First-principles data

Q: What does r2SCAN+D3(BJ) give for a neutral Hf vacancy in HfSiO4 [F-43m] (24-atom cell, from the pure elements) (remark: doubtful: it includes the strain energy of another functional's geometry)?
A: The E_f is 17.83 eV.

Task: estimate the r²SCAN result for a neutral P interstitial in CdP2 [Pna21] (24-atom cell, Cd-rich).
Answer: E_f 2.30 eV

Q: What does GGA-PBEsol give for a neutral Cu vacancy in Cu [Fm-3m] (27-atom cell, from the pure elements)?
A: The E_f is 1.15 eV.
When Cu (fcc, Fm-3m) is measured, the vacancy formation energy is 1.27 eV (monovacancy, quenching).

Task: estimate the GGA-PBEsol result for a neutral N vacancy (site 3 of 4) in Ti7NbN8 [C2/m] (32-atom cell, from the pure elements).
Answer: E_f 2.59 eV

Q: What does r²SCAN give for a neutral missing Si atom (site 1 of 3) in Ge5Si3 [P3m1, #156] (32-atom cell, Ge-rich) (remark: doubtful: it includes the strain energy of another functional's geometry)?
A: The E_f is 2.78 eV.

Q: What does MACE-MPA-0 (machine-learned potential) give for a neutral As antisite on the Ga site (site 3 of 3) in Ga5AlAs6 [R3, #146] (48-atom cell, from the pure elements)?
A: The E_f is 1.49 eV.

Q: What does PBE+D3 give for a neutral Si antisite on the Ge site (site 2 of 9) in Ge9Si [Cm, #8] (30-atom cell, Si-rich) (remark: doubtful: it includes the strain energy of another functional's geometry)?
A: The E_f is -0.01 eV.

Task: estimate the PET-OMat-S (machine-learned potential) result for a neutral missing S atom (site 2 of 2) in 4H-ZnS [P6_3mc, #186] (under +1.6% of biaxial strain in the (0001) plane, 32-atom cell, Zn-rich).
Answer: E_f 1.98 eV

Task: estimate the rev-vdW-DF2 result for a neutral Mo antisite on the Se site in TaMoS3Se [P3m1, #156] (24-atom cell, from the pure elements).
Answer: E_f 3.99 eV

Q: What does r²SCAN give for a neutral Ga antisite on the Sb site in zinc-blende GaSb [F-43m, #216] (32-atom cell, Ga-rich) (remark: doubtful: it includes the strain energy of another functional's geometry)?
A: The E_f is 1.07 eV.

Q: What does MACE-MPA-0 (machine-learned potential) give for a neutral O interstitial in BN [Fmm2, #42] (24-atom cell, B-rich) (remark: doubtful: it includes the strain energy of another functional's geometry)?
A: The E_f is 1.10 eV.

Task: estimate the GGA-PBEsol result for a neutral Cl vacancy in Li3OCl [Pm-3m] (40-atom cell, from the pure elements).
Answer: E_f 4.46 eV

Q: What does r²SCAN give for a neutral missing Si atom (site 2 of 4) in CoNiSi4 [P-1, #2] (36-atom cell, from the pure elements) (remark: doubtful: it includes the strain energy of another functional's geometry)?
A: The E_f is 2.31 eV.

Task: estimate the optB86b-vdW result for a neutral missing Zr atom in tetragonal ZrH2 (24-atom cell, H-rich) (remark: doubtful: it includes the strain energy of another functional's geometry).
Answer: E_f 1.13 eV

Q: What does GGA-PBEsol give for a neutral missing Pt atom (next to 3 Pt and 3 Te) in mitrofanovite Pt3Te4 [R-3m, #166] (28-atom cell, Te-rich) (remark: doubtful: it includes the strain energy of another functional's geometry)?
A: The E_f is 1.37 eV.

Task: estimate the SevenNet-0 (machine-learned potential) result for a neutral Te antisite on the Pt site in PtMoSe3Te [P3m1, #156] (24-atom cell, from the pure elements) (remark: doubtful: it includes the strain energy of another functional's geometry).
Answer: E_f 1.45 eV

Task: estimate the r²SCAN result for a neutral missing N atom (next to 3 Hf and 3 Zr) in Hf3Zr2N5 [C2/m, #12] (30-atom cell, from the pure elements) (remark: doubtful).
Answer: E_f 3.57 eV

Q: What does DFT-LDA give for a neutral missing Sc atom in ScAlN2 [P3m1, #156] (36-atom cell, from the pure elements) (remark: doubtful: it includes the strain energy of another functional's geometry)?
A: The E_f is 10.89 eV.

Q: What does GGA-PBEsol give for a neutral Ga vacancy (site 3 of 5) in Ga5AlN3P3 [P3m1] (48-atom cell, from the pure elements) (remark: doubtful)?
A: The E_f is 3.23 eV.

Q: What does DFT-LDA give for a neutral Ba interstitial in BaTiO3 [Pm] (30-atom cell, from the pure elements) (remark: doubtful: it includes the strain energy of another functional's geometry)?
A: The E_f is 5.54 eV.

Q: What does PBE+D4 give for a neutral missing Hg atom in Hg3Li [P6_3/mmc, #194] (24-atom cell, Li-rich) (remark: doubtful: it includes the strain energy of another functional's geometry)?
A: The E_f is 0.46 eV.

Task: estimate the PET-OMat-S (machine-learned potential) result for a neutral Cu vacancy (next to 4 As, 4 Co and 1 Sb) in Cu2Co2AsSb [P4mm] (24-atom cell, from the pure elements).
Answer: E_f 0.03 eV

Q: What does PET-OMat-S+D3(BJ) (machine-learned potential) give for a neutral missing Te atom (site 1 of 3) in Mo4S5Te3 [P3m1, #156] (36-atom cell, from the pure elements)?
A: The E_f is 2.10 eV.

Task: estimate the SevenNet-0 (machine-learned potential) result for a neutral Sb-on-P antisite in Ga2PSb [P3m1] (36-atom cell, from the pure elements).
Answer: E_f 0.51 eV